Computed values

[r2SCAN] Hf2ZrO(010) (space group Cc, #9): electron work function = 3.7 eV
[r²SCAN+rVV10] TiRhGa (space group P63/mmc, #194): calculated VBM–CBM gap = 0.0 eV
[r2SCAN] Sc2Cu17 (space group P63/mmc, #194): E_f = -0.1 eV per atom
[r2SCAN] La4Pt3Zn (space group Pmm2, #25): modulus of rigidity = 16 GPa, elastic modulus (E) = 45 GPa
[HSE06] SbAsTe3 (space group C2/m): calculated smallest direct gap = 0.64 eV
[r2SCAN] HfSi2O6 (space group P42/mnm, #136): bulk modulus B = 270 GPa
[r2SCAN] PdIn(111) (space group Pm-3m, #221): E_surf = 1.0 J/m²
[r2SCAN] Pb3Sb8 (space group R-3m, #166), wavelength: 633, thickness: 10: CIE b* = 1, chroma √(a*² + b*²) = 1, flat-surface absorptance averaged over the solar spectrum = 20 %, light transmittance τ_v of a layer of thickness 10 nm under daylight illumination = 11 %, spectral bandwidth of optical hyperbolicity = 0.00 eV, 633 nm reflectivity contrast between light polarizations = 3 points
[r2SCAN] ordered W0.25Mo0.75(110) (space group Fm-3m, #225): E_surf = 3.1 J/m²
[HSE06] spinel Ni2GeO4 (remark: without scattering by spins): 300 K lattice thermal conductivity (LTC) along a from the Peierls–Boltzmann equation using HSE06 = 34.67 W/mK, lattice thermal conductivity along the b axis at 300 K from the Boltzmann transport equation with HSE06 = 34.67 W/mK, lattice thermal conductivity along the c axis at 300 K (BTE, HSE06) = 34.67 W/mK, isotopically pure mean κ_L at 300 K (HSE06, BTE) = 35.74 W/mK, largest eigenvalue of the κ_l tensor at 300 K (HSE06 + BTE) = 34.67 W/mK
[the Boltzmann equation for a metal (on r²SCAN's electron-phonon coupling, with PBEsol's spin-orbit correction)] Hf4N3 (space group R-3m, #166), spin-orbit: if heavy: phonon-limited electrical resistivity at 300 K (r2SCAN, including any spin-orbit correction) = 35.96 μΩ cm, phonon-limited resistivity at 300 K along the most conductive direction (r2SCAN, with any spin-orbit correction) = 28.16 μΩ cm, ρ_max/ρ_min over directions (r2SCAN, SOC-corrected where applicable) = 1.48, electronic mean free path ℓ at T = 300 K from r²SCAN, with any spin–orbit coupling correction included = 4.6 nm, Drude relaxation time at 300 K = 7.81 fs, line resistivity at 8 nm linewidth and 300 K (square cross-section, r2SCAN with any spin-orbit coupling correction) = 44.4 μΩ cm
[BEEF-vdW against the same mixture relaxed again] Hf2Zr2N3 (space group C2/m), compare: mixture: reaction energy for formation from competing phases with the BEEF-vdW functional = 19 meV/atom
[HSE06] Sc3GaO6 (space group R-3): calculated VBM–CBM gap = 6.3 eV
[r²SCAN+rVV10] SrPrCuSe3 (space group Pnma, #62) (remark: 4f moments left out): net magnetization = 0.0 μ_B/atom
[r2SCAN] Li2SnTeO6 (space group Pnn2): theoretical density = 5.41 g/cm³, decomposition energy (negative if stable) = -10 meV/atom, cohesive energy = 4.32 eV per atom
[Boltzmann equation in r²SCAN+U] Lu2MnTiO6 (space group P21/c, #14) (remark: without scattering by spins): κ_lat anisotropy ratio (max/min) at 300 K from BTE calculations using r2SCAN with a Hubbard U correction = 1.20, lowest directional κ_L at 300 K (r2SCAN+U, phonon BTE) = 2.07 W/mK, orientation-averaged phonon thermal conductivity at T = 300 K from r²SCAN+U Boltzmann transport calculations = 2.22 W/mK, orientationally averaged lattice contribution to the thermal conductivity for a crystallite size of 50 nm at 300 K (DFT+U, r2SCAN functional) = 1.7 W/mK